compound, symmetry, system, method, result
dihafnium nitride (Hf2N), "Pnnm, No. 58", (120)-oriented surface, r²SCAN, E_surf 2.05 J m⁻²
Mg4TiN4, P-1, (111) surface, r²SCAN, E_surf 1.62 J m⁻²
ZnInCl3, "P1, No. 1", -, rev-vdW-DF2, magnetic moment 0.00 μB per atom
Ca2CuSb2O8, "C2/m, No. 12", -, r²SCAN+U, shear modulus G 41 GPa; E-modulus 111 GPa
AgPS, Pnma, -, phonons at Γ and the response to a field (r²SCAN+rVV10), static dielectric constant used in AMSET 11.0; effective polar optical phonon energy ħω_po 18 meV
Sc4Co4Ge7, "I4/mmm, No. 139", (211)-oriented surface, r²SCAN, E_surf 1.58 J m⁻²
tetradymite (Bi2Te2S), -, -, r²SCAN+rVV10, "r2SCAN-BTE phonon thermal conductivity at 300 K, maximised over all directions 2.73 W/m-K"
CaGe(BO3)2, "R-3, No. 148", -, HSE, "aa component of the lattice thermal conductivity tensor at 300 K (phonon Boltzmann equation, DFT-HSE06) 15.04 W/m-K; phononic thermal conductivity κph parallel to the crystallographic b axis at 300 K from the BTE at the HSE06 level 15.04 W/m-K; HSE06 lattice thermal conductivity κ_lat in the c direction at 300 K from the phonon Boltzmann equation 8.22 W/m-K; κ-weighted median phonon MFP (HSE06, BTE, 300 K) 47.6 nm; average lattice thermal conductivity without isotope scattering at 300 K from the Boltzmann transport equation using HSE06 13.06 W/m-K; 4-phonon scattering normalised by total scattering for heat-transporting modes at 300 K (phonon Boltzmann equation, HSE06 hybrid DFT) 3.7 %"